PET-OMat-S (machine-learned potential) run on orthorhombic HfTiTa6Si4 (Amm2) finished: volume = 16.4 Å³/atom
r²SCAN run on monoclinic AgAlSeS (Cc) finished: volume = 22.8 Å³/atom
mBEEF run on BeHg3TeS3 (R3m), -2.4% uniaxial strain along [1-100], other dimensions held finished: energy relative to the unstrained cell = 3.439 meV/atom, uniaxial stress, positive in tension = -1.777 GPa
GGA-PBEsol run on Pb4HgSe3Te2 (R3m) finished: lowest optical phonon at the zone centre (negative if imaginary) = 30.86 cm⁻¹
HSE run on Fe2CrCSn (P4/mmm), -1.5% uniaxial strain along [001] (remark: doubtful) finished: lowest optical phonon at the zone centre (negative if imaginary) = 133.5 cm⁻¹
r²SCAN run on cubic Ti3Cu (Pm-3n), using the Ti3Pd cell parameters finished: phonon-limited resistivity at 300 K = 57.4 μΩ cm
GGA-PBEsol run on cubic Mg3PCl3 (Pm-3m) finished: bulk modulus = 56 GPa
MS2 run on cubic Mn3CdN (Pm-3m) (remark: not the ground state) finished: formation energy = -0.20 eV/atom